DFT results

formula  system  method  remark  result
Mg/O co-substituted wurtzite Al0.67Sc0.33N (2.08% of cation sites Mg, 2.08% of anion sites O)  stress-free, one quasi-random Al31Sc16MgN47O cell, single domain  DFT-r2SCAN  not checked against measurements  elastic constant C11 308 GPa; elastic constant C12 147 GPa; elastic constant C13 131 GPa; elastic constant C33 203 GPa; elastic constant C44 102 GPa
polar orthorhombic (Pca21) ZrO2 with In on 12.5% of the cation sites and compensating vacancies on 3.12% of the O sites  stress-free, one quasi-random Zr28In4O62 cell, single domain, axis 1 the long one and 3 along the polarization as counted from fluorite  r²SCAN+rVV10  not checked against measurements  elastic constant C11 326 GPa; elastic constant C22 364 GPa; elastic constant C33 355 GPa; elastic constant C23 127 GPa; elastic constant C13 101 GPa; elastic constant C12 136 GPa
wurtzite Al0.75Sc0.25N doped with Si (6.25% of cation sites), charge-compensated by cation vacancies (2.08% of cation sites)  stress-free, one quasi-random Al32Sc12Si3N48 cell, single domain  DFT-HSE06  not checked against measurements  elastic constant C11 326 GPa; elastic constant C12 144 GPa; elastic constant C13 119 GPa; elastic constant C33 240 GPa; elastic constant C44 102 GPa
wurtzite-structure AlN with 8.33% of its cation sites occupied by B  (0001) film at 0% biaxial strain, one quasi-random Al44B4N48 cell, single domain  r²SCAN+rVV10  not checked against measurements  elastic constant C11 424 GPa; elastic constant C12 144 GPa; elastic constant C13 113 GPa; elastic constant C33 396 GPa; elastic constant C44 128 GPa